Relaxed structures from a DFT study of interstitial Cu at the perfect screw dislocation in GaAs (F-43m)

They can include metastable forms and reference structures, such as a clean host or a free molecule. Learned potentials proposed many of the starting structures, and made any amorphous part.

The defect in the dipole's cell (As288CuGa288, net moment 1 μB), relaxed in r2SCAN:
577
Lattice="21.2493 -19.6576 2.0034 20.655 19.6576 -2.0062 0 0 16.0337" pbc="T T T"
Ga 30.107 10.24 -0.969
As 13.843 9.349 -0.752
As 27.774 9.479 -0.752
Ga 13.839 6.895 -0.68
As 25.462 6.193 -0.562
Ga 16.157 10.181 -0.599
Ga 23.125 10.266 -0.566
As 16.156 12.636 -0.562
Ga 25.431 13.564 -0.591
As 18.512 6.126 -0.506
Ga 20.821 6.969 -0.488
As 20.812 9.424 -0.529
As 23.116 12.722 -0.505
Ga 18.464 13.478 -0.473
Ga 18.54 3.675 -0.362
As 18.441 15.932 -0.325
Ga 20.74 16.788 -0.294
Ga 40.73 0.405 0.029
As 20.657 19.236 -0.024
Ga 5.79 0.488 0.114
Ga 29.96 0.621 0.121
As 25.702 -3.647 0.378
Ga 14.123 -2.951 0.381
As 5.689 2.927 0.386
Ga 35.989 3.617 0.437
Ga 28.02 -2.812 0.467
As 33.679 2.743 0.615
Ga 8.004 3.701 0.619
As 11.854 -3.878 0.693
As 8.01 6.167 0.731
As 30.401 -6.948 0.825
Ga 11.812 -6.293 0.774
Ga 31.289 6.958 0.909
As 10.336 9.406 0.977
As 31.292 9.416 0.985
As 9.461 -6.963 1.122
Ga 10.33 6.945 1.059
Ga 32.716 -6.171 1.176
As 32.716 -3.688 1.219
As 28.937 6.271 1.219
Ga 12.666 10.182 1.205
As 12.727 2.788 1.328
Ga 28.921 3.852 1.287
Ga 26.615 10.289 1.296
As 15.018 6.093 1.369
As 17.326 9.381 1.423
As 24.296 9.461 1.423
As 26.617 12.749 1.366
Ga 14.982 13.454 1.426
Ga 7.042 -2.763 1.529
Ga 15.031 3.636 1.517
As 21.99 6.161 1.526
Ga 17.332 6.926 1.474
Ga 24.299 7.006 1.452
Ga 19.638 10.221 1.475
As 19.628 12.675 1.525
Ga 21.936 13.519 1.523
As 4.742 -3.634 1.587
Ga 35.039 -2.933 1.577
Cu 31.597 -0.427 1.641
As 26.643 2.925 1.578
As 10.712 -0.564 1.659
As 19.71 2.854 1.68
Ga 22.01 3.706 1.666
As 21.902 15.971 1.681
As 34.889 -0.491 1.949
Ga 12.946 0.373 1.916
Ga 26.58 0.466 1.892
As 17.501 -0.45 2.022
As 24.326 -0.394 1.978
Ga 2.281 0.443 2.007
Ga 19.793 0.407 1.969
Ga 37.225 0.381 2.009
As 6.959 -0.328 2.097
As 20.006 -16.803 2.297
Ga 22.31 -15.949 2.31
As 22.199 -3.688 2.285
Ga 17.571 -2.901 2.273
Ga 24.501 -2.836 2.32
As 22.283 -13.496 2.445
As 19.923 -6.984 2.44
Ga 22.233 -6.141 2.443
As 15.27 -3.749 2.402
As 37.165 2.818 2.396
Ga 4.534 3.735 2.407
Ga 17.627 -12.739 2.494
Ga 24.595 -12.659 2.517
As 17.62 -10.281 2.544
As 24.592 -10.201 2.545
Ga 19.934 -9.441 2.491
Ga 15.281 -6.202 2.539
As 15.31 -13.577 2.595
As 26.908 -6.904 2.599
As 29.261 -3.636 2.587
Ga 10.613 -2.909 2.613
Ga 26.905 -9.359 2.675
As 9.176 3.017 2.721
Ga 32.488 3.634 2.744
Ga 12.967 -9.473 2.761
As 12.97 -7.024 2.774
Ga 29.239 -6.104 2.773
As 32.472 6.101 2.842
Ga 30.113 10.251 3.043
Ga 9.077 0.612 3.068
Ga 29.939 0.649 3.11
As 11.524 6.112 3.132
As 33.918 -7.023 3.192
Ga 8.29 -6.095 3.191
Ga 31.564 -2.895 3.24
As 30.117 3.04 3.237
Ga 11.524 3.645 3.227
Ga 13.843 6.919 3.33
Ga 27.777 7.02 3.282
As 13.835 9.379 3.257
As 27.783 9.474 3.273
As 8.316 -3.624 3.364
Ga 16.154 10.193 3.408
Ga 23.121 10.259 3.443
As 16.147 12.649 3.444
Ga 25.426 13.555 3.41
As 18.504 6.116 3.502
As 25.464 6.197 3.452
Ga 20.814 6.962 3.52
As 20.808 9.417 3.478
As 23.113 12.714 3.501
Ga 18.457 13.488 3.535
As 36.22 -3.75 3.571
Ga 3.546 -2.829 3.649
As 16.218 2.814 3.582
Ga 18.528 3.661 3.648
Ga 25.479 3.744 3.576
Ga 38.521 -2.903 3.695
As 23.18 2.893 3.69
As 18.429 15.943 3.684
Ga 20.729 16.795 3.718
As 27.843 -0.358 3.878
As 38.443 -0.452 3.96
As 3.388 -0.39 3.992
As 20.957 -0.421 3.997
Ga 16.263 0.375 3.965
Ga 23.233 0.444 3.97
Ga 40.739 0.405 4.008
As 20.639 19.243 3.995
As 13.936 -0.479 4.068
Ga 5.654 0.444 4.076
Ga 33.871 0.365 4.095
As 31.645 -0.611 4.223
As 23.48 -16.767 4.29
Ga 18.825 -15.996 4.333
As 18.737 -3.724 4.291
Ga 21.037 -2.87 4.26
Ga 18.761 -6.178 4.439
As 25.697 -3.637 4.387
Ga 14.079 -2.923 4.388
As 5.71 2.912 4.395
As 18.799 -13.54 4.477
As 25.762 -13.469 4.527
Ga 21.112 -12.695 4.459
As 21.105 -10.238 4.498
Ga 23.42 -9.397 4.533
As 16.453 -7.02 4.528
As 23.411 -6.939 4.472
Ga 28.015 -2.799 4.456
Ga 35.974 3.63 4.469
Ga 14.144 -12.762 4.647
Ga 16.457 -9.475 4.565
Ga 25.727 -6.098 4.561
Ga 28.076 -12.648 4.697
As 14.144 -10.31 4.715
As 28.078 -10.195 4.701
As 11.745 -3.659 4.679
As 33.666 2.783 4.66
Ga 7.998 3.838 4.679
As 30.416 -6.957 4.841
Ga 11.76 -6.144 4.775
As 7.988 6.26 4.754
Ga 30.405 -9.413 4.929
Ga 31.286 6.938 4.917
As 10.34 9.418 4.986
As 31.289 9.401 4.989
As 9.452 -6.943 5.138
Ga 10.334 6.961 5.065
Ga 32.762 -6.251 5.182
As 32.784 -3.828 5.229
As 28.961 6.168 5.24
Ga 12.667 10.19 5.236
Ga 26.603 10.296 5.302
As 12.72 2.738 5.366
Ga 28.949 3.704 5.375
As 15.013 6.076 5.374
As 17.324 9.379 5.426
As 24.291 9.455 5.432
As 26.6 12.747 5.377
Ga 14.983 13.452 5.446
Ga 7.061 -2.805 5.503
Ga 15.028 3.612 5.534
As 21.985 6.161 5.533
Ga 17.327 6.92 5.481
Ga 24.294 7 5.464
Ga 19.637 10.221 5.481
As 19.63 12.678 5.528
Ga 21.941 13.524 5.528
As 4.747 -3.65 5.586
Ga 35.062 -2.937 5.588
As 26.637 2.924 5.593
Ga 9.04 0.56 5.673
As 19.709 2.854 5.685
Ga 22.01 3.708 5.672
As 21.912 15.98 5.683
Ga 19.777 0.404 5.945
Ga 26.729 0.486 5.891
As 17.497 -0.458 5.969
As 35.1 -0.497 5.989
As 6.832 -0.385 6.027
As 24.428 -0.379 5.989
Ga 2.278 0.443 6.05
Ga 37.349 0.371 6.03
Ga 12.85 0.333 6.131
As 20.004 -16.805 6.301
Ga 22.308 -15.957 6.313
As 22.209 -3.68 6.299
Ga 17.561 -2.906 6.267
Ga 24.513 -2.824 6.337
As 15.262 -3.758 6.383
As 37.188 2.811 6.4
Ga 4.53 3.733 6.388
As 22.286 -13.501 6.451
Ga 17.627 -12.733 6.507
Ga 24.598 -12.659 6.525
Ga 19.936 -9.436 6.503
As 19.927 -6.98 6.454
Ga 15.277 -6.212 6.533
Ga 22.239 -6.136 6.454
As 15.312 -13.569 6.617
As 17.622 -10.276 6.558
As 24.591 -10.204 6.552
As 26.906 -6.921 6.603
As 29.244 -3.638 6.588
Ga 12.961 -9.48 6.736
Ga 26.91 -9.38 6.677
As 12.96 -7.025 6.721
As 9.17 2.874 6.652
Ga 29.228 -6.099 6.773
Ga 10.61 -3.011 6.826
Ga 32.429 3.631 6.81
As 32.46 6.101 6.861
Ga 30.107 10.237 7.048
As 10.696 -0.586 7.083
As 31.695 -0.55 7.114
As 11.508 6.107 7.134
As 33.917 -7.017 7.242
Ga 8.269 -6.103 7.211
Ga 31.585 -2.964 7.16
Ga 11.479 3.645 7.202
As 30.119 2.861 7.346
Ga 13.839 6.895 7.334
Ga 27.771 7.024 7.256
As 13.842 9.349 7.261
As 27.776 9.471 7.263
As 8.273 -3.646 7.403
Ga 16.156 10.182 7.417
Ga 25.43 13.565 7.425
As 18.511 6.127 7.51
As 25.465 6.185 7.456
Ga 20.82 6.969 7.53
As 20.811 9.425 7.487
Ga 23.123 10.267 7.451
As 16.155 12.637 7.453
As 23.115 12.723 7.511
Ga 18.463 13.48 7.543
As 36.22 -3.755 7.595
As 16.241 2.819 7.598
Ga 25.481 3.73 7.609
Ga 38.517 -2.904 7.717
Ga 3.56 -2.82 7.651
As 23.175 2.891 7.695
Ga 18.539 3.675 7.655
As 18.441 15.933 7.691
Ga 20.739 16.79 7.723
Ga 23.223 0.441 7.945
As 38.459 -0.457 8.017
As 3.484 -0.377 8.006
As 20.929 -0.417 7.99
As 27.788 -0.389 7.976
Ga 33.804 0.313 7.988
Ga 16.427 0.383 7.968
Ga 40.735 0.406 8.041
As 20.659 19.238 7.992
As 14.187 -0.501 8.055
Ga 5.788 0.488 8.13
As 23.474 -16.764 8.301
Ga 18.831 -15.989 8.342
As 18.723 -3.718 8.296
Ga 21.024 -2.866 8.263
Ga 18.752 -6.173 8.446
As 25.696 -3.656 8.397
Ga 14.123 -2.951 8.397
Ga 29.989 0.553 8.383
As 5.688 2.927 8.402
As 18.807 -13.536 8.484
As 25.764 -13.468 8.538
Ga 21.117 -12.694 8.464
As 21.108 -10.24 8.505
Ga 23.42 -9.4 8.541
As 16.44 -7.012 8.538
As 23.41 -6.946 8.481
Ga 28.01 -2.813 8.48
Ga 35.981 3.617 8.463
Ga 16.447 -9.469 8.575
Ga 25.724 -6.109 8.566
Ga 8.003 3.7 8.636
Ga 14.13 -12.746 8.661
Ga 28.071 -12.628 8.74
As 14.125 -10.282 8.724
As 28.077 -10.179 8.727
As 11.854 -3.879 8.71
As 33.681 2.745 8.651
As 8.009 6.166 8.748
As 30.41 -6.945 8.846
Ga 11.812 -6.294 8.79
Ga 30.409 -9.407 8.94
Ga 31.288 6.96 8.927
As 10.336 9.404 8.994
As 31.292 9.418 9.002
As 9.46 -6.965 9.137
Ga 10.329 6.944 9.076
Ga 32.729 -6.173 9.203
As 28.941 6.262 9.238
Ga 12.67 10.171 9.224
As 32.733 -3.71 9.262
As 12.726 2.788 9.344
Ga 28.953 3.84 9.314
Ga 26.615 10.288 9.309
As 15.017 6.094 9.385
As 17.325 9.381 9.439
As 24.296 9.46 9.438
As 26.616 12.748 9.38
Ga 14.985 13.447 9.447
Ga 7.041 -2.763 9.545
Ga 15.03 3.637 9.533
As 21.99 6.16 9.541
Ga 17.332 6.926 9.49
Ga 24.301 7.004 9.467
Ga 19.637 10.221 9.491
As 19.627 12.676 9.542
Ga 21.935 13.52 9.54
As 4.74 -3.634 9.603
Ga 35.046 -2.933 9.601
As 26.665 2.91 9.599
As 10.711 -0.564 9.675
As 19.71 2.854 9.696
Ga 22.012 3.705 9.683
As 21.901 15.972 9.698
Ga 12.945 0.373 9.932
Ga 26.604 0.44 9.921
As 34.966 -0.491 9.977
As 17.502 -0.449 10.039
As 24.336 -0.394 10
Ga 2.281 0.443 10.024
Ga 19.794 0.407 9.986
Ga 37.261 0.377 10.039
As 6.957 -0.328 10.113
As 20.008 -16.802 10.312
Ga 22.309 -15.948 10.326
As 22.196 -3.689 10.301
Ga 17.571 -2.9 10.289
Ga 24.497 -2.834 10.337
As 15.27 -3.748 10.419
As 37.178 2.818 10.412
Ga 4.534 3.735 10.424
As 22.284 -13.495 10.462
Ga 17.628 -12.738 10.512
Ga 24.595 -12.658 10.533
Ga 19.934 -9.44 10.508
As 19.923 -6.984 10.457
Ga 22.232 -6.141 10.459
As 15.313 -13.576 10.614
As 17.621 -10.28 10.561
As 24.593 -10.2 10.561
As 26.91 -6.903 10.615
Ga 15.281 -6.202 10.556
As 29.267 -3.626 10.603
Ga 10.612 -2.91 10.629
Ga 26.906 -9.358 10.691
As 9.175 3.016 10.737
Ga 12.967 -9.472 10.778
As 12.97 -7.022 10.791
Ga 29.24 -6.092 10.786
Ga 32.485 3.651 10.769
Ga 30.012 0.626 10.935
As 32.478 6.114 10.861
Ga 9.075 0.612 11.084
As 11.523 6.111 11.149
Ga 30.113 10.255 11.058
As 33.926 -7.04 11.212
Ga 8.29 -6.095 11.206
Ga 11.524 3.644 11.244
Ga 31.585 -2.905 11.271
As 30.133 3.028 11.276
Ga 13.843 6.915 11.349
Ga 27.777 7.026 11.291
As 13.837 9.374 11.278
As 27.782 9.478 11.287
As 8.315 -3.624 11.379
Ga 16.155 10.189 11.427
Ga 25.427 13.555 11.425
As 18.503 6.116 11.518
As 25.466 6.195 11.465
Ga 20.814 6.962 11.535
As 20.808 9.417 11.494
Ga 23.121 10.259 11.458
As 16.15 12.644 11.464
As 23.114 12.714 11.516
As 36.228 -3.758 11.591
As 16.216 2.814 11.598
Ga 25.486 3.74 11.58
Ga 18.459 13.485 11.555
Ga 38.525 -2.905 11.716
Ga 3.545 -2.828 11.667
As 23.184 2.894 11.705
Ga 18.527 3.661 11.664
As 18.432 15.94 11.704
Ga 20.731 16.794 11.737
As 27.904 -0.323 11.909
As 38.466 -0.454 11.989
As 3.387 -0.389 12.01
As 20.958 -0.42 12.014
Ga 16.262 0.376 11.981
Ga 23.234 0.445 11.983
Ga 40.753 0.405 12.033
As 20.644 19.242 12.021
As 13.935 -0.479 12.084
Ga 5.653 0.444 12.093
Ga 33.888 0.35 12.075
As 31.668 -0.607 12.184
As 23.48 -16.766 12.306
As 18.738 -3.723 12.308
Ga 21.037 -2.869 12.276
Ga 18.83 -15.992 12.35
As 25.698 -3.633 12.399
Ga 14.079 -2.923 12.404
Ga 28.003 -2.761 12.446
As 5.709 2.912 12.412
As 18.804 -13.536 12.494
As 25.762 -13.469 12.544
Ga 21.115 -12.692 12.475
As 21.106 -10.236 12.514
Ga 23.421 -9.395 12.549
As 16.454 -7.017 12.545
As 23.412 -6.937 12.488
Ga 18.763 -6.176 12.456
Ga 35.986 3.632 12.478
Ga 16.459 -9.471 12.582
Ga 25.727 -6.093 12.573
Ga 14.148 -12.755 12.663
Ga 28.075 -12.649 12.713
As 14.148 -10.303 12.732
As 28.077 -10.197 12.718
As 11.745 -3.657 12.696
As 33.683 2.776 12.662
Ga 7.997 3.837 12.695
Ga 11.76 -6.142 12.791
As 7.988 6.259 12.771
Ga 30.403 -9.415 12.945
As 30.413 -6.96 12.855
Ga 31.284 6.949 12.927
As 10.339 9.416 13.002
As 31.289 9.409 13.005
Ga 10.334 6.959 13.081
As 9.452 -6.94 13.155
Ga 32.764 -6.277 13.198
As 32.795 -3.86 13.24
Ga 28.949 3.728 13.349
As 28.957 6.188 13.256
Ga 12.667 10.183 13.257
Ga 26.602 10.298 13.316
As 12.72 2.738 13.383
As 15.013 6.075 13.393
As 17.325 9.376 13.445
As 24.291 9.456 13.447
As 26.6 12.749 13.393
Ga 7.061 -2.805 13.519
As 21.984 6.162 13.548
Ga 17.328 6.918 13.499
Ga 24.294 7.001 13.474
Ga 19.639 10.219 13.498
As 19.633 12.676 13.547
Ga 14.985 13.446 13.465
Ga 21.944 13.523 13.545
As 4.747 -3.65 13.602
Ga 35.064 -2.953 13.604
As 26.641 2.934 13.605
Ga 15.028 3.611 13.551
Ga 9.04 0.56 13.69
As 19.707 2.854 13.7
Ga 22.008 3.709 13.683
As 21.915 15.978 13.7
Ga 26.729 0.494 13.878
As 17.495 -0.458 13.985
As 35.103 -0.505 13.987
As 6.832 -0.385 14.043
As 24.43 -0.375 14.006
Ga 19.775 0.405 13.96
Ga 37.355 0.371 14.047
Ga 12.85 0.333 14.148
Ga 2.281 0.443 14.072
As 20.01 -16.804 14.318
Ga 22.311 -15.955 14.33
As 22.211 -3.678 14.316
Ga 17.562 -2.905 14.284
Ga 24.515 -2.82 14.348
As 15.263 -3.757 14.4
As 37.195 2.811 14.412
Ga 4.531 3.733 14.406
As 22.288 -13.5 14.468
Ga 17.631 -12.73 14.523
Ga 24.599 -12.658 14.542
Ga 19.938 -9.434 14.52
As 19.929 -6.977 14.471
Ga 22.241 -6.134 14.47
As 15.318 -13.566 14.632
As 17.625 -10.273 14.574
As 24.59 -10.204 14.568
As 26.901 -6.923 14.617
Ga 15.278 -6.21 14.55
As 29.22 -3.643 14.589
Ga 26.908 -9.381 14.693
As 12.96 -7.021 14.738
As 9.17 2.874 14.669
Ga 12.962 -9.475 14.751
Ga 29.221 -6.104 14.784
Ga 10.611 -3.01 14.843
Ga 32.464 3.647 14.792
As 31.652 -0.566 14.933
As 32.463 6.112 14.87
Ga 31.559 -3.003 15.131
As 10.696 -0.585 15.1
Ga 8.269 -6.102 15.228
Ga 11.48 3.644 15.219
As 11.508 6.107 15.152
As 33.919 -7.023 15.262
As 30.127 2.938 15.344
Ga 27.767 7.035 15.269
As 8.273 -3.645 15.42
As 36.22 -3.759 15.613
As 16.242 2.819 15.615
Ga 25.471 3.74 15.609
Ga 38.517 -2.908 15.735
Ga 3.562 -2.821 15.668
As 23.17 2.894 15.709
Ga 33.772 0.33 15.934
As 38.448 -0.46 16.039
As 3.488 -0.378 16.026
As 20.925 -0.416 16.006
As 27.774 -0.377 15.996
Ga 16.427 0.383 15.986
Ga 23.216 0.444 15.955
As 14.187 -0.501 16.072
As 23.475 -16.764 16.319
As 18.724 -3.717 16.313
Ga 21.026 -2.865 16.28
Ga 18.838 -15.988 16.358
As 18.809 -13.535 16.5
Ga 21.119 -12.693 16.481
As 21.109 -10.238 16.522
As 23.413 -6.942 16.498
Ga 18.753 -6.172 16.463
As 25.764 -13.468 16.555
Ga 16.449 -9.467 16.591
Ga 23.422 -9.397 16.558
As 16.441 -7.01 16.555
Ga 25.728 -6.105 16.582
Ga 14.135 -12.741 16.672
As 14.127 -10.278 16.739
As 28.076 -10.18 16.743
Ga 28.072 -12.629 16.757
Ga 30.409 -9.411 16.956
